Calculated properties

unsupported (101) nanosheet comprising 8 cationic layers of orthorhombic Pca21-ZrO2, polar axis ∥ c, double-sided H2O adsorption at 4 per 37 Å² per face / PBEsol on r2SCAN+rVV10 geometries (remark: the same calculation in r2SCAN+rVV10 missed its lab check; includes the effect of the field from its faces' net charge; it may have no barrier to the lower form; only metastable) / total-energy change on adsorption per H2O added to the pristine slab (negative if stabilizing) -1.274 eV
a free-standing (011) film of 8 cation layers cut from polar orthorhombic (Pca21) HfO2, polar axis c, with 3 HCl taken up on each face per 37 Å² cell / LDA on r2SCAN+rVV10 geometries (remark: not checked against measurements; includes the effect of the field from its faces' net charge; it may have no barrier to the lower form; rough, as the bare film leaves this phase; only metastable) / total-energy change on adsorption per HCl added to the pristine slab (negative if stabilizing) -1.460 eV
unsupported (001) nanosheet comprising 6 cationic layers of orthorhombic Pca21-Hf0.5Zr0.5O2, polar axis c, Hf and Zr in alternate planes, with 1 × (O replaced by N on the positive face and H⁺ added on the negative face) per 26 Å² cell / r2SCAN+rVV10 (remark: not checked against measurements; rough, as the bare film leaves this phase) / energy change relative to the clean slab per surface charge pair added, with NH3 uptake and H2O release (negative if favourable) 2.497 eV